DFT results

Calculations on Al2Sr3As4 [C2/c, No. 15] (under an applied pressure of 0.5 GPa) with hybrid DFT (HSE06) yield a calculated smallest valence-to-conduction band gap at the same k-point of 1.782 eV.
With MACE-MPA-0 (machine-learned potential), we obtain for Cu2Nb [I4/mmm, No. 139] (cell parameters taken from NbNi2) (remark: without LO-TO splitting) a highest optical phonon frequency at Γ of 254 cm-1.
Calculations on Cd5S3Te2 [I-4m2, No. 119] with HISS yield a calculated smallest valence-to-conduction band gap at the same k-point of 1.697 eV.
Calculations on Al4Ag [C2/m, No. 12] (cell parameters taken from AgZn4) with DFT (PBEsol) yield a density of states N(E) averaged over approximately EF ± 0.2 eV of 0.343 states/eV per atom, a directionally averaged bare plasma frequency of 9.117 eV and a product of resistivity and electron mean free path, averaged over directions of 7.148 10⁻¹⁶ Ω m².